Simulation summary

| formula | symmetry | functional | remark | ΔH_f [eV/atom] | expt. |
|---|---|---|---|---|---|
| NiSn | P6/mmm | GGA-PBEsol | - | -0.3 | NiSn (phase not stated): formation enthalpy = -62.7 kJ/mol (298 K) |
| LaIrSbO | P4/nmm | TM | doubtful: it includes the strain energy of another functional's geometry | -1.8 | - |
| Ba2NiZn | R3m | r²SCAN-L | doubtful: it includes the strain energy of another functional's geometry | -0.2 | - |
| CaCu2Al | P63/mmc | LDA | doubtful: it includes the strain energy of another functional's geometry | -0.2 | - |
| Ti4Ir3 | R-3 | GGA-PBEsol | - | -0.8 | - |
| CaCu2Pd2Zn2 | Imm2 | N12 | - | -0.3 | - |
| Sc3Co2Zn | P4/mmm | GGA-PBEsol | - | -0.4 | - |
| OsAlO4 | P21/c | SCAN | doubtful: it includes the strain energy of another functional's geometry | -2.0 | - |
| ordered FeSc2Si1.5Ge0.5 | Cm | GGA-PBEsol | - | -0.8 | - |
| Nb2TiC3 | C2/m | r²SCAN+D3(BJ) | - | -0.9 | - |
| ordered USi0.5Ge0.5O4 | I-4 | MACE-MPA-0 (machine-learned potential) | - | -2.8 | - |
| InBiO4 | Cmmm | r²SCAN+D3(BJ)-ATM | - | -1.3 | - |